Calculated properties

indium zinc oxide (amorphous, 1 In per 1 Zn), In atom (bonded to 5 O; 3.26 Å from the defect) at interstitial H (charge -1; as a hydroxyl; nearest metals Zn at 2.5 Å, In at 2.6 Å, In at 2.7 Å, Zn at 2.8 Å and In at 2.8 Å) by r2SCAN meta-GGA (remark: such values missed their lab check, which had only other elements; a learned potential made the glass; it may ionize in a larger cell; metals trap two of the electrons, and in HSE06 such forms are almost never as stable as charge +1; includes a lasting rearrangement of the glass) => quadrupole coupling C_Q of ¹¹⁵In 178 MHz, field-gradient asymmetry η 0.62
solid Ni(C6H9O2)2 (C6H9O2 has SMILES CC(=O)C(C)=C(C)[O-]), molecular crystal, space group P-1, 1 formula unit per primitive cell by r2SCAN-D4//rev-vdW-DF2 (remark: the same calculation in rev-vdW-DF2 missed its lab check on differences between like compounds; a free molecule has an imaginary mode) => static sublimation energy (no vibrations) 133.5 kJ/mol, sublimation enthalpy at 298 K 128.3 kJ/mol, D4 dispersion part of the static sublimation energy 74.2 kJ/mol
the gas-phase dissociative electron attachment e⁻ + Ni(NMe2)2 → Ni(NMe2)⁻ + NMe2 by PBE0-D3(BJ)//ωB97X-D3(BJ) (remark: not checked against measurements; a ground state's spin is unsure) => thermochemical threshold energy at 0 K 2.01 eV
gaseous [InCl3]2, name: indium trichloride dimer by ωB97X-D3(BJ) => In-In distance 3.515 Å, shortest In-Cl distance 2.284 Å
isolated neutral He–Sn atom pair, lowest electronic state found, relative to the separate atoms by scalar-relativistic MP2 (remark: not checked against measurements) => interaction energy (1.4 Å apart) 4.256 eV, interaction energy (1.5 Å apart) 2.898 eV, interaction energy (1.6 Å apart) 1.999 eV, interaction energy (1.8 Å apart) 0.975 eV, interaction energy (2 Å apart) 0.476 eV, interaction energy (2.2 Å apart) 0.223 eV
rhombohedral Sb2Te3 [R-3m], Mg interstitial by DD-RSH-CAM => distance from the Mg atom to its nearest neighbour, Te (charge +2) 2.92 Å
As substituting for Si at the Σ9 (221)[1-10] symmetric tilt grain boundary in fluorite CoSi2, one solute atom per 1.27 nm² by r2SCAN meta-GGA (remark: not checked against measurements) => segregation energy from a substitutional site in bulk CoSi2 (negative if bound) (most stable site) -0.29 eV
gaseous BCl2(PMe3), name: dichloro(trimethylphosphine)boron by ωB97M-V//ωB97X-D3(BJ) (remark: not checked against measurements) => adiabatic electron affinity 0.22 eV
isolated Mo atom on free-standing monolayer 1H-MoS2 stretched biaxially by 6%, with two closest-spaced S vacancies on opposite faces, where it lands by r2SCAN+rVV10 => Bader charge of Mo 0.19 e, shortest Mo-Mo distance 2.46 Å
otherwise hydrogen-covered (000-1) face of 4H-SiC with bilayer steps, reaction PH3(g) → PH2* + H* (dissociative adsorption; PH2 goes to the Si atom and H to the C atom) at an atom of a step's edge and a top atom bonded to it (bare Si and bare C), 2.62 nm² cell by transition-state theory on RPBE//r2SCAN+rVV10 (remark: r2SCAN+rVV10 missed its lab check on barriers) => log10 of the rate of crossing the barrier in s⁻¹ (from the gas at 1 Torr, per free site, 1100 °C) 1.2, log10 of the rate of crossing the barrier in s⁻¹ (from the gas at 1 Torr, per free site, 1350 °C) 1.5, log10 of the rate of crossing the barrier in s⁻¹ (from the gas at 1 Torr, per free site, 1600 °C) 1.8
bare W(110), reaction Hf(NMe2)4 → Hf(NMe2)3* + NMe2* (Hf(NMe2)4 = tetrakis(dimethylamido)hafnium) at a full inhibitor layer of butylamine (bound by BuNH2 → C4H10N* + ½ H2; 6.1 per nm²), less one molecule per cell,, 1.48 nm² cell, gas at 10 Pa by transition-state theory on optB88-vdW//r2SCAN+rVV10 (remark: not checked against measurements; from a constrained structure, not a true saddle; the final products' energy is unknown; with estimated vibrations) => log10 of the net rate per site in s⁻¹, ignoring competing reactions (150 °C) -78.7, log10 of the net rate per site in s⁻¹, ignoring competing reactions (250 °C) -65.0, log10 of the net rate per site in s⁻¹, ignoring competing reactions (350 °C) -55.7
one Pb atom on free-standing monolayer 1H-MoSe2 with one Se vacancy in the upper face by RPBE on r2SCAN+rVV10 geometries (remark: not checked against measurements) => barrier to pass through the sheet from where it lands (from above) 6.39 eV, barrier to pass through the sheet from where it lands (from below) 4.59 eV
bond scission in CNC(CH2)NC* to give CH2CNC* and CN* on Ru(0001) with a pre-existing CH adlayer of density 7.9 nm⁻², 1.02 nm² cell by harmonic transition-state theory on RPBE//rev-vdW-DF2 (remark: the layer rearranges into a lower form than its reference; the layer has a lower arrangement that the search missed; counts from the reactant's rearranged layer) => log10 of the forward rate constant in s⁻¹ (200 °C) 1.2, log10 of the forward rate constant in s⁻¹ (300 °C) 3.4, log10 of the forward rate constant in s⁻¹ (400 °C) 5.0, log10 of the backward rate constant in s⁻¹ (300 °C, per site at unit coverages) 2.3
α-quartz SiO2(0001) with 9.7 geminal silanols per nm², etch step (*O)2Si(OH)2 + HF(g) + NH3(g) → (*O)SiF(OH)2 + *OH + NH3(g) (HF breaking the Si-O back bond, with NH3 as the proton's relay), 1.44 nm² cell by HSE06-D3(BJ)//r2SCAN+rVV10 (remark: r2SCAN+rVV10 missed its lab check on barriers; a better way to the gas may need less; a lower path may exist) => overall barrier (largest rise from any state to a later one, desorption included) 1.78 eV
m-HfO2(-111) fluorinated to 18.3 F per nm², reaction Hf(OCH3)* + 3 F* → Hf vacancy + HfF3(OCH3)(g) at a top Hf atom (originally bonded to already come out onto the surface, 6.3 Å from its site, and has 6 F), in a rebuilt form of the surface, 1.31 nm² cell by HSE06-D3(BJ)//r2SCAN+rVV10 (remark: not checked against measurements; includes a rearrangement of the surface; the surface has many rebuilt forms, and lower ones may exist; the surface is metastable, as it has a lower form) => desorption energy of the etch product 2.89 eV
Mo(CO)6/m-WO3(001) (clean surface), coverage 0.92 per nm², intact by RPBE-D3//r2SCAN+rVV10 (remark: not checked against measurements) => adsorption energy (negative if bound) -0.63 eV
am-InGaZnO4, O atom (bonded to 1 In, 1 Ga and 1 Zn; 2.95 Å from the defect) at an O vacancy (charge 0; the missing O was bonded to 3 In and 1 Ga; nearest metals In at 1.8 Å, In at 2.0 Å, In at 2.2 Å, Ga at 2.4 Å and Ga at 3.3 Å) by r2SCAN meta-GGA (remark: such values missed their lab check; a learned potential made the glass) => quadrupole coupling C_Q of ¹⁷O 3.15 MHz, field-gradient asymmetry η 0.83
non-crystalline In–Ga–Zn oxide with [In]:[Ga]:[Zn] = 2:3:1, O atom (bonded to 2 Ga and 1 Zn; 3.96 Å from the defect) at an O vacancy (charge 0; the missing O was bonded to 2 In and 1 Ga; nearest metals In at 2.2 Å, In at 2.3 Å, Ga at 2.9 Å, In at 3.0 Å and Zn at 3.4 Å) by LAK on r2SCAN geometries (remark: such values missed their lab check; a learned potential made the glass; it may ionize in a larger cell) => quadrupole coupling C_Q of ¹⁷O 5.86 MHz
NiAl [Pm-3m], vacancy-assisted Ti migration, on Ni's site, paired with a vacancy of Ni by PBEsol on r2SCAN geometries (remark: the same calculation in r2SCAN missed its lab check; an upper bound) => activation energy of diffusion at a fixed vacancy concentration 2.54 eV
Si0.5Ge0.5(100)-(2×1) with one H per dimer atom, after adsorption of 1.6 HCl per nm², reaction HCl(g) → HCl(surface, split or whole), 1.23 nm² cell by HSE06//r2SCAN+rVV10 (remark: r2SCAN+rVV10 missed its lab check on metals; a rebuilt layer, which a real surface needn't reach; one random arrangement of the alloy) => mean reaction energy (from zero up to this coverage) -0.68 eV, mean reaction energy (from 0.8 per nm² up to this coverage) -0.66 eV
aqueous oxidation of the Si-Sb bond of SiH2(OH)-SbH2 (a cluster model of antimony-doped silicon) by peracetic acid, 3 further explicit waters, etchant at 1 mol/L, multistep oxidation by ωB97M-V/SMD//B3LYP-D4 (remark: this method missed its lab check) => Gibbs energy of the reactant complex relative to the separated reactants (25 °C) 19.5 kJ/mol, Gibbs energy of the first transition state relative to the separated reactants (Sb-O forms and O-O breaks, 25 °C) 91.1 kJ/mol, Gibbs energy of the first intermediate relative to the separated reactants (with the bond whole after the oxidant has split, 25 °C) -233.8 kJ/mol, Gibbs energy of the second intermediate relative to the separated reactants (with the bond whole after the oxidant has split, 25 °C) -226.3 kJ/mol, Gibbs energy of the third transition state relative to the separated reactants (Si-O forms and Si-Sb breaks, 25 °C) -179.6 kJ/mol, Gibbs energy of the product complex relative to the separated reactants (25 °C) -409.8 kJ/mol
the gas-phase dissociative electron attachment e⁻ + SnMeI → SnI + CH3⁻ by ωB97M-V//ωB97X-D3(BJ) (remark: not checked against measurements) => thermochemical threshold energy at 0 K 2.25 eV
α-GeTe [R3m], Te-site Br by r2SCAN+rVV10 with HSE06 band edges + a hydrogenic model with r2SCAN's band mass (remark: spin-orbit coupling matters here, and is left out; this method missed its lab check) => transition level above valence band (+1/0) 0.72 eV, transition level below conduction band (+1/0) 0.00 eV
Ir(111) with H at the transition state for inward diffusion, the most weakly bound atom of an adsorbed layer of 10.3 H atoms/nm² (6 per cell), with the others left on the surface, between its most stable site up to 2.15 Å deep and that 2.15 to 4.3 Å deep by rev-vdW-DF2 => height of H above the clean surface's top atoms -2.17 Å, distance from H to the nearest Ir 1.70 Å, distance from H to the nearest other H of the layer 3.83 Å, Bader charge of H -0.12 e
a free-standing (100) film of 6 cation layers cut from antipolar orthorhombic (Pbca) Hf0.5Zr0.5O2, indexed on a 10.0 × 5.2 × 5.1 Å cell, Hf and Zr in alternate planes, 2×1 cell, bare by r2SCAN on r2SCAN+rVV10 geometries (remark: not checked against measurements) => surface energy (mean of both faces) 1.82 J/m2, energy relative to the bulk monoclinic (P21/c) phase 542.4 meV per cation, energy of the crystal that it was cut from relative to the bulk monoclinic (P21/c) phase 40.9 meV per cation, magnitude of the difference between its faces' vacuum levels 0.00 eV
the aqueous cleavage of the Ge-O bond of Ge(OGeH3)(OH)2-OGeH3 (a cluster model of GeO2) by F⁻, 3 further explicit waters, etchant at 1 mol/L, an alternative to the lowest path found, associative path by r2SCAN-D4/SMD//B3LYP-D4 (remark: this method missed its lab check) => Gibbs energy barrier at 25 °C (largest rise from the reactants or any minimum reached first) 58.6 kJ/mol
SiO2 etching by aqueous HF2⁻ plus NH4⁺ (cluster Si(OSiH3)F2-OSiH3, Si-O bond broken), 3 further explicit waters, etchant at 1 mol/L, its parts already together, an alternative to the lowest path found, associative path by ωB97M-V/C-PCM//B3LYP-D4 (remark: this method missed its lab check) => Gibbs energy barrier at 25 °C (largest rise from the reactants or any minimum reached first) 43.7 kJ/mol
the fcc Ir(111) / 6 atomic planes of Ta-terminated anti-CdI2-type Ta2N(0001) / fcc Ir(111) junction, listed from the bottom up, matched at 9:7:9 surface cells, strained by up to 0.2%, each crystal's close-packed rows turned from the last one's by 19° then 19°, the two leads aligned by r2SCAN meta-GGA (remark: an idealized interface) => net Bader charge per area of the lower Ir -7.4 e/nm², net Bader charge per area of the Ta2N 14.8 e/nm², net Bader charge per area of the upper Ir -7.4 e/nm²
an isolated pair of neutral Ti and As atoms, lowest electronic state found, classical scattering by the repulsive part of the potential, Ti striking As at rest, by laboratory energy by scalar-relativistic r2SCAN (remark: not checked against measurements) => nuclear stopping cross section (at 164 eV) 296 eV Å², nuclear stopping cross section (at 492 eV) 537 eV Å², nuclear stopping cross section (at 1639 eV) 893 eV Å², nuclear stopping cross section (at 4917 eV) 1350 eV Å²
B impurity at the fcc Rh Σ9 (221)[1-10] symmetric tilt GB, interstitial, 1.15 solute atoms per nm² by r2SCAN + Landauer transport (remark: this method missed its lab check on pure metals' clean boundaries; may not be converged) => specific resistance added to the clean boundary's 0.015 fΩ m², specific resistance 0.419 fΩ m², mean electron reflection probability 48.6 %, Landauer conductance per area 1.160 ×10¹⁵ S/m²
2H-WSe2, W-site Ti by r2SCAN+rVV10 with HSE06 band edges (remark: this method missed its lab check) => lowest stable charge -2 e
indium zinc oxide (amorphous, 1 In per 5 Zn), Zn atom (bonded to 4 O; 2.83 Å from the defect) at interstitial H (charge +1; as a hydroxyl; nearest metals Zn at 2.5 Å, Zn at 2.5 Å, Zn at 2.6 Å, Zn at 2.7 Å and Zn at 2.8 Å) by HSE06 on r2SCAN geometries (remark: such values missed their lab check; a learned potential made the glass; includes a lasting rearrangement of the glass) => quadrupole coupling C_Q of ⁶⁷Zn 19.7 MHz